Computed values

Task: estimate the r2SCAN meta-GGA result for RuCdLiF<sub>6</sub> in P-31c.
Answer: nearest neighbours (Ru–F) 2.00 Å, nearest neighbours (Li–F) 2.02 Å and nearest neighbours (Cd–F) 2.24 Å

Task: estimate the r²SCAN+rVV10 result for C<sub>14</sub>H<sub>8</sub>O<sub>4</sub> in P2<sub>1</sub>/c.
Answer: nearest neighbours (H–O) 1.00 Å, nearest neighbours (C–H) 1.08 Å, nearest neighbours (C–O) 1.24 Å and nearest neighbours (C–C) 1.38 Å